According to GGA-PBEsol, a free-standing 2D crystal of GeSe (remark: doubtful) has an average electron effective mass of 0.12 m_0.
According to LDA, ordered CuGa0.5Al0.5O2 in P-3m1, #164 (ε_[11-20] = +1%, uniaxial) has an average electron effective mass of 0.55 m_0.
According to GGA-PBE, CsAu3PCl in P3m1, #156 has an average electron effective mass of 0.16 m_0.
At the mBJ level, Na2ZnSnO4 in P1, #1 shows an average electron effective mass of 0.49 m_0.